{"compound": "In2SbBr", "space_group": "P-6m2", "method": "rev-vdW-DF2", "crystallographic density Dx [g/cm^3]": 5.260, "nearest-neighbor distance averaged over all atoms [Å]": 2.901, "unit-cell edge length a [Å]": 3.864, "unit cell dimension c [Å]": 21.06, "first-shell ⟨d⟩ at the In site [Å]": 2.914}
{"compound": "TiVS2Se2", "space_group": "P3m1", "method": "PBE+D3(BJ)", "remark": "doubtful", "electronic density of states near the Fermi level (within about 0.2 eV) [states/eV per atom]": 0.303, "spin polarisation near the Fermi level [%]": -33.45}
{"compound": "CoPdNi2", "space_group": "Pmm2", "system": "-2.4% biaxial strain in the (010) plane", "method": "DFT (PBE)", "electronic density of states near the Fermi level (within about 0.2 eV) [states/eV per atom]": 1.332, "mean carrier speed at the Fermi energy [10⁵ m/s]": 2.334, "spin polarisation near the Fermi level [%]": -78.60, "largest local spin magnetic moment μ_spin [Bohr magnetons]": 1.769}
{"compound": "SnGeSi4N8", "space_group": "Pm", "method": "DFT (PBE)", "unit-cell edge length a [Å]": 7.955, "b-axis length [Å]": 3.047, "unit cell dimension c [Å]": 7.990, "crystallographic density Dx [g/cm^3]": 4.107, "nearest-neighbor distance averaged over all atoms [Å]": 1.784, "β angle of the conventional unit cell [deg]": 119.8}